Calculated properties

Calculations on K3ZnF6 (P-1) with HSE06 yield a density of states within about 0.4 eV of the Fermi level of 0.374 states/eV per atom.
Calculations on HfAgZn14 (Amm2) with PBEsol yield a density of states within about 0.4 eV of the Fermi level of 0.295 states/eV per atom.
Calculations on the (0001) face of TiCo3 (R-3m) (t_film = 6.1 Å) with PBEsol+DMFT yield a theoretical band gap of 0.00 eV.
With HSE06, we obtain for AlIn4GaP4As2 (Cm) a formation energy of -0.40 eV/atom.
With HSE06, we obtain for the (100) face of RaAgSF (P4/nmm) (t_film = 6.4 Å) a surface energy of 0.56 J/m2.
Calculations on the (11-20) surface of Ag6Al (R-3) (3.8 Å film) with PBEsol yield a surface energy of 1.20 J/m2.
Calculations on a (001) film of Au6Ag5In (about 12 Å thick ({110} on the underlying tetragonal axes), with Hg for the outermost Au) with LDA (VWN) (remark: doubtful) yield a density of states within about 0.2 eV of the Fermi level of 0.304 states/eV per atom.
With HSE06, we obtain for the (11-20) face of Li2SrSe2 (P-3m1) (t_film = 10.7 Å) an electron affinity of 1.83 eV.
With HSE06, we obtain for the (110) face of CrRu2Zn (P4/mmm) (t_film = 6.1 Å) a theoretical band gap of 0.00 eV.
With PBEsol, we obtain for a (110) film of Zr2Al3 (about 9 Å thick ({210} on the underlying cubic axes), with Ga for the outermost Al) a work function of 3.73 eV.
With r2SCAN+SOC, we obtain for La2Zn3GaGe4 (P-4m2) a density of states within about 0.4 eV of the Fermi level of 0.310 states/eV per atom.
Calculations on PdAuBi4 (P2_1/c) with PET-OMat-S (machine-learned potential) yield a bulk modulus of 67 GPa.
Calculations on the (010) face of Pb5SSe2Te2 (Immm) (t_film = 9.3 Å) with r2SCAN yield a theoretical smallest direct gap of 0.872 eV.
Calculations on a zinc-on-iron substitution in FePtPdNi5 (P4/mmm) (site fraction 1/4) with GAM yield a density of states within about 0.4 eV of the Fermi level of 1.126 states/eV per atom, a spin polarisation near the Fermi level of -64.47 %, a net spin moment of the cell of 23.81 μB and a largest spin moment on one atom of 3.062 μB.
Calculations on β1-K2UF6 with PBEsol yield a largest spin moment on one atom of 1.671 μB.
With r2SCAN, we obtain for InCrBF6 (P1) a lattice constant a of 4.808 Å, a lattice constant b of 5.526 Å and a lattice constant c of 5.888 Å.
Calculations on a carbon-on-phosphorus substitution (4-fold site) in LaCu4P3 (P4/mmm) (site fraction 1/12) with WC yield a density of states within about 0.4 eV of the Fermi level of 0.346 states/eV per atom.
With LDA, we obtain for a neutral phosphorus vacancy defect (site 1 of 2) in In7P2Sb5 (P1) (28-site supercell, all Δμ = 0 relative to the elemental phases) (remark: doubtful: it includes the strain energy of another functional's geometry) a formation energy of 2.38 eV.
Calculations on the (010) face of In2CrTeO8 (Cmmm) (t_film = 6.9 Å) with r2SCAN+rVV10 yield an electron affinity of 6.56 eV.
Calculations on the (11-20) face of L11 AuCu (t_film = 12.7 Å) with HSE06 yield a density of states within about 0.2 eV of the Fermi level of 0.253 states/eV per atom.
With EAM (force field), we obtain for the (10-10) surface of TaW6 (R-3) (10.3 Å film) a surface energy of 2.69 J/m2.
With r2SCAN, we obtain for a 2D sheet of ZrSeTe (P6_3mc) (2-layer) an electron affinity of 4.95 eV.
Calculations on Zr8C3N4 (C2/m) with r2SCAN-L yield a density of states within about 0.4 eV of the Fermi level of 0.271 states/eV per atom.
Calculations on TlInF3 (C2/m) with PBEsol yield a lowest optical phonon at the zone centre (negative if imaginary) of 38.47 cm⁻¹.
Calculations on TaNi2Zn (P4/mmm) with HSE06 yield a bulk modulus of 181 GPa.
With r2SCAN, we obtain for ordered Ta0.25Nb0.75Ru (I4/mmm) a formation energy of -0.27 eV/atom.
Calculations on In2Al3PAs4 (Cm) with MACE-MPA-0 (machine-learned potential) yield a bulk modulus of 71 GPa.
With HSE06, we obtain for the (11-20) face of W6Ag (R-3) (t_film = 11.9 Å) a theoretical band gap of 0.00 eV.
Calculations on a 2D sheet of WMo2S4Te2 (Cm) (number of layers: 1) with HSE06+D3 yield a theoretical band gap of 2.04 eV.
With HSE06, we obtain for the (110) face of Ti4AlSb (C2/m) (t_film = 13.6 Å) a density of states within about 0.2 eV of the Fermi level of 0.684 states/eV per atom.
With r2SCAN, we obtain for a neutral tin vacancy defect in Cd5Sn3Se8 (R-3m) (periodic cell with 32 atoms) a density of states within about 0.4 eV of the Fermi level of 0.206 states/eV per atom.
With MACE-MPA-0+D3(BJ) (machine-learned potential), we obtain for Ge substituting for B in AlBN2 (P3m1) (1 in 9) a substitution energy of 1.52 eV.